[r²SCAN+rVV10] thallium cadmium trichloride in Pnma, no. 62: magnetic moment per atom = 0.00 μB/atom
[r2SCAN] Ca3Hg4Te in R-3m: magnetic moment per atom = 0.00 μB/atom
[HSE06+D3] NaK3H4 in Pm-3m, no. 221: magnetic moment per atom = 0.00 μB/atom
[r2SCAN] LaRhSbO in P4/nmm: magnetic moment per atom = 0.00 μB/atom
[HSE06] BiH3F6 in R3: magnetic moment per atom = 0.00 μB/atom
[r2SCAN] AlMo3Si5 in C2, no. 5: magnetic moment per atom = 0.00 μB/atom
[r2SCAN] CuLi4NaN2 in Immm, no. 71: magnetic moment per atom = 0.00 μB/atom
[PBE] Ga2WGe in P42/mnm, no. 136: magnetic moment per atom = 0.00 μB/atom
[r²SCAN+D4] ScSeI in Pmmn, no. 59: magnetic moment per atom = 0.00 μB/atom
[r2SCAN] AlRh2Si2 in P-3m1, no. 164: magnetic moment per atom = 0.00 μB/atom
[r2SCAN] Pt5Mg3 in Cmmm, no. 65: magnetic moment per atom = 0.00 μB/atom
[r2SCAN] Ca2P2S6 in P21/c: magnetic moment per atom = 0.00 μB/atom
[r²SCAN+rVV10] diboron trioxide in P41212, no. 92: magnetic moment per atom = 0.00 μB/atom
[r²SCAN+rVV10] Rb4Hf3Se14 in C2/c: magnetic moment per atom = 0.00 μB/atom
[HSE06+D3] Pb5Sr3TeBr14 in Imm2, no. 44: magnetic moment per atom = 0.00 μB/atom
[r²SCAN+U] CuMnO2 in C2/m: magnetic moment per atom = 0.00 μB/atom